## hexagonal CuBe2O2F (P63/mmc)
r2SCAN meta-GGA results
net spin moment: 0.0 Bohr magnetons per atom

## rhombohedral CuZn2ScS4 (R3m)
r2SCAN meta-GGA results
net spin moment: 0.0 Bohr magnetons per atom

## ZrAlSb (P4/nmm)
r2SCAN meta-GGA results
net spin moment: 0.0 Bohr magnetons per atom

## Ca3BN3 (P4/mmm)
r2SCAN meta-GGA results
net spin moment: 0.0 Bohr magnetons per atom

## rhombohedral ordered GaSe0.5S0.5 (R3m)
HSE06+D3 results
net spin moment: 0.0 Bohr magnetons per atom

## orthorhombic K2CuF4 (Cmce)
r2SCAN meta-GGA results
remark: the magnetic order is undecided
net spin moment: 0.1 Bohr magnetons per atom

## monoclinic TlAlS2 (C2/m)
HSE06 hybrid DFT results
net spin moment: 0.0 Bohr magnetons per atom

## pyrochlore Cd2Ta2O7
r2SCAN meta-GGA results
net spin moment: 0.0 Bohr magnetons per atom

## Ca3Mg (Pm-3m)
DFT (PBE) results
net spin moment: 0.0 Bohr magnetons per atom

## YAsTe (Cmcm)
DFT (PBE) results
net spin moment: 0.0 Bohr magnetons per atom

## AuZr6N4 (I4/mmm)
r2SCAN meta-GGA results
net spin moment: 0.0 Bohr magnetons per atom

## KNiIn4 (P4/nbm)
r2SCAN meta-GGA results
net spin moment: 0.0 Bohr magnetons per atom

## tetragonal KHS (I4/m)
r²SCAN+rVV10 results
net spin moment: 0.0 Bohr magnetons per atom

## La3CuGaS7 (P63)
r²SCANh results
net spin moment: 0.0 Bohr magnetons per atom

## Nb3V2Si3 (P63/mcm)
r2SCAN meta-GGA results
net spin moment: 0.0 Bohr magnetons per atom

## cubic SrY2O4 (Fd-3m)
r2SCAN meta-GGA results
net spin moment: 0.0 Bohr magnetons per atom